Calculated properties

CaMnO3 (space group Imma); r²SCAN+U; number of 3d electrons per manganese atom in filled states: 4.8; Mn 3d-band center vs. VBM (occupied states): -4.08 eV; number of 2p electrons per oxygen atom in filled states: 5.1; O 2p-band center vs. VBM (occupied states): -2.43 eV
monoclinic UAc2Sr3N6 (space group C2/m); DFT (r2SCAN); number of 6d electrons per actinium atom in filled states: 1.5; Ac 6d-band center vs. VBM (occupied states): -1.97 eV; number of 5f electrons per actinium atom in filled states: 0.5; Ac 5f-band center vs. VBM (occupied states): -2.18 eV; number of 6d electrons per uranium atom in filled states: 2.2; U 6d-band center vs. VBM (occupied states): -2.32 eV
monoclinic nickel(II) metavanadate (space group C2/c); r²SCAN+U; number of 3d electrons per nickel atom in filled states: 8.1; Ni 3d-band center vs. VBM (occupied states): -2.28 eV; number of 3d electrons per vanadium atom in filled states: 2.9; V 3d-band center vs. VBM (occupied states): -3.41 eV; number of 2p electrons per oxygen atom in filled states: 4.8; O 2p-band center vs. VBM (occupied states): -2.50 eV
rhombohedral Ga2Cu7Ca3 (space group R-3m); DFT (r2SCAN); number of 3d electrons per copper atom in filled states: 9.8; centroid of the occupied Cu 3d PDOS (EF = 0): -3.23 eV; number of 4s electrons per gallium atom in filled states: 1.4; centroid of the occupied Ga 4s PDOS (EF = 0): -6.63 eV; number of 4p electrons per gallium atom in filled states: 2.8; centroid of the occupied Ga 4p PDOS (EF = 0): -3.38 eV
orthorhombic Ga4FeLa (space group Pmma); DFT (r2SCAN); number of 4s electrons per gallium atom in filled states: 1.1; centroid of the occupied Ga 4s PDOS (EF = 0): -6.28 eV; number of 4p electrons per gallium atom in filled states: 2.0; centroid of the occupied Ga 4p PDOS (EF = 0): -3.34 eV
rhombohedral DyTlTe2 (space group R-3m); r²SCAN+rVV10; number of 6s electrons per thallium atom in filled states: 1.9; Tl 6s-band center vs. VBM (occupied states): -5.49 eV; number of 6p electrons per thallium atom in filled states: 1.0; number of 5d electrons per dysprosium atom in filled states: 1.9; number of 5s electrons per tellurium atom in filled states: 1.7; Te 5s-band center vs. VBM (occupied states): -11.33 eV
Ba2MgGa (space group R3m); r²SCAN+rVV10; number of 5p electrons per barium atom in filled states: 6.0; centroid of the occupied Ba 5p PDOS (EF = 0): -14.35 eV; number of 4s electrons per gallium atom in filled states: 1.7; centroid of the occupied Ga 4s PDOS (EF = 0): -5.76 eV; number of 4p electrons per gallium atom in filled states: 3.7; centroid of the occupied Ga 4p PDOS (EF = 0): -1.15 eV
tetragonal InPtNi2 (space group I-4m2); DFT (r2SCAN); number of 3d electrons per nickel atom in filled states: 8.9; centroid of the occupied Ni 3d PDOS (EF = 0): -1.65 eV; number of 5d electrons per platinum atom in filled states: 9.1; centroid of the occupied Pt 5d PDOS (EF = 0): -3.63 eV; number of 5s electrons per indium atom in filled states: 1.2; centroid of the occupied In 5s PDOS (EF = 0): -6.90 eV
tetragonal CrIn2Cl4 (space group I4/mmm); r²SCAN+U+rVV10; number of 5s electrons per indium atom in filled states: 1.9; centroid of the occupied In 5s PDOS (EF = 0): -4.04 eV; number of 5p electrons per indium atom in filled states: 0.6; number of 3d electrons per chromium atom in filled states: 4.6; centroid of the occupied Cr 3d PDOS (EF = 0): -2.93 eV; number of 3p electrons per chlorine atom in filled states: 5.5
rhombohedral La8GeTe4S3 (space group R-3m); r²SCAN+rVV10; number of 5d electrons per lanthanum atom in filled states: 2.1; number of 4f electrons per lanthanum atom in filled states: 0.2; centroid of the occupied La 4f PDOS (EF = 0): -2.21 eV; number of 4s electrons per germanium atom in filled states: 1.3; centroid of the occupied Ge 4s PDOS (EF = 0): -7.86 eV; number of 4p electrons per germanium atom in filled states: 2.9
MnRhGe (space group Pnma); DFT (r2SCAN); number of 4p electrons per germanium atom in filled states: 3.1; centroid of the occupied Ge 4p PDOS (EF = 0): -4.12 eV
triclinic ordered CaTiGe0.25Si0.75O5 (space group P1); DFT (r2SCAN); number of 3p electrons per silicon atom in filled states: 0.9; Si 3p-band center vs. VBM (occupied states): -4.03 eV; number of 2p electrons per oxygen atom in filled states: 5.1; O 2p-band center vs. VBM (occupied states): -2.26 eV
tetragonal SnGa2Pd9 (space group P4/mmm); DFT (r2SCAN); number of 4d electrons per palladium atom in filled states: 9.3; centroid of the occupied Pd 4d PDOS (EF = 0): -2.68 eV; number of 4s electrons per gallium atom in filled states: 1.2; centroid of the occupied Ga 4s PDOS (EF = 0): -6.40 eV; number of 4p electrons per gallium atom in filled states: 1.9; centroid of the occupied Ga 4p PDOS (EF = 0): -3.81 eV
monoclinic BaAgCsBr4 (space group P21/m); r²SCAN+rVV10; number of 5p electrons per cesium atom in filled states: 6.0; Cs 5p-band center vs. VBM (occupied states): -7.39 eV; number of 4d electrons per silver atom in filled states: 9.9; Ag 4d-band center vs. VBM (occupied states): -2.35 eV; number of 5p electrons per barium atom in filled states: 6.0; Ba 5p-band center vs. VBM (occupied states): -12.02 eV
tetragonal Al2Rh2NiMnTi2 (space group P-4m2); DFT (r2SCAN); number of 4d electrons per rhodium atom in filled states: 8.3; centroid of the occupied Rh 4d PDOS (EF = 0): -3.48 eV; number of 3p electrons per aluminum atom in filled states: 2.5; centroid of the occupied Al 3p PDOS (EF = 0): -3.45 eV
tetragonal Tc5Si3 (space group I4/mcm); DFT (r2SCAN); number of 4d electrons per technetium atom in filled states: 6.2; centroid of the occupied Tc 4d PDOS (EF = 0): -3.09 eV; number of 3p electrons per silicon atom in filled states: 2.7; centroid of the occupied Si 3p PDOS (EF = 0): -4.87 eV